Formula	System	Method	Remark	Result
free-standing ZrO$_{2}$ slab (parent phase: monoclinic P21/c, orientation: (010), cation layers: 6)	with 2 × (O added as a peroxide) on each face per 27 Å² cell	r2SCAN+rVV10	not checked against measurements	effective coordination number in cation layer 1 from the surface, averaged over both faces 8.0; effective coordination number in cation layer 2 from the surface, averaged over both faces 6.8; effective coordination number in cation layer 3 from the surface, averaged over both faces 6.6
slab model of the orthorhombic Pca21 Hf$_{0.5}$Zr$_{0.5}$O$_{2}$ (100) surface (free-standing, 6 cation layers)	polar axis c, Hf and Zr in alternate planes, in-plane lattice relaxed, with areas as cut, bare, faces named by its polarization as cut	r2SCAN+rVV10	not checked against measurements; the film left that phase as it relaxed, and what it became depends on the search	ECoN in cation layer 1 (numbered from the positive face of the polarization) 5.2; ECoN in cation layer 2 (numbered from the positive face of the polarization) 6.3; ECoN in cation layer 3 (numbered from the positive face of the polarization) 6.6; ECoN in cation layer 4 (numbered from the positive face of the polarization) 6.6; ECoN in cation layer 5 (numbered from the positive face of the polarization) 6.3; ECoN in cation layer 6 (numbered from the positive face of the polarization) 5.2
a free-standing (001) film of 6 cation layers cut from antipolar orthorhombic (Pbca) HfO2	indexed on a 10.0 × 5.2 × 5.0 Å cell, with 2 HF taken up on each face per 52 Å² cell	r2SCAN+rVV10	not checked against measurements	effective coordination number in cation layer 1 from the surface, averaged over both faces 6.1; effective coordination number in cation layer 2 from the surface, averaged over both faces 6.8; effective coordination number in cation layer 3 from the surface, averaged over both faces 6.8